Computed values

| compound | symmetry | case | method | result |
|---|---|---|---|---|
| ordered Hf0.5Ti0.5O2 | P2/c | - | r²SCAN | high-frequency dielectric constant 5.40; lowest optical phonon frequency ω_opt(Γ) 106 1/cm; maximum zone-center phonon frequency with LO-TO splitting 815 1/cm |
| K2Na2InAl3Bi4Sb12 | Pm | temperature: 300 | r2SCAN+rVV10 | lattice contribution to the c-axis thermal conductivity at 300 K from Boltzmann transport theory at the r2SCAN level 0.44 W m⁻¹ K⁻¹ |
| LaTiTaO6 | P312 | - | r²SCAN | formation energy -3.46 eV/atom |
| Al3O3(PO4) | P31m | - | r²SCAN | high-frequency dielectric constant 2.50; lowest optical phonon frequency ω_opt(Γ) 192 1/cm; maximum zone-center phonon frequency with LO-TO splitting 1315 1/cm |
| Tl4CaO3 | R-3m | carriers: both | HSE06 with spin-orbit coupling where it matters | CBM effective mass 0.30 m0 |
| Ag3Ge2Si3P6 | I-43m | - | r²SCAN | compression modulus 81 GPa |
| OsVO4 | Cmmm | - | r2SCAN+U | formation energy -1.79 eV/atom |
| CsCuPTeSe2 | P2_1/c | - | r²SCAN | compression modulus 15 GPa |